| compound | system | theory | result |
|---|---|---|---|
| entrance complex for the SiH3 + OH abstraction channel of the gas-phase O + SiH4 reaction | 2S+1 = 3 | ωB97X-D3(BJ) | d(Si–H) for the bond broken by the reaction 1.48 Å; Mayer bond order of the Si–H bond broken in the reaction 0.96; separation of the oxygen and hydrogen atoms between which the reaction forms a bond 3.17 Å; MBO of the O–H bond that forms in the reaction 0.00 |
| gaseous SiH2(tBu)⁻ | singlet, anion of: (tert-butyl)dihydridosilicon | ωB97X-D3(BJ) | centre-to-ligand Si–H distance 1.545 Å; centre-to-ligand Si–C distance 1.975 Å; ∠C–Si–H 97 deg; H–Si–H angle 95 deg |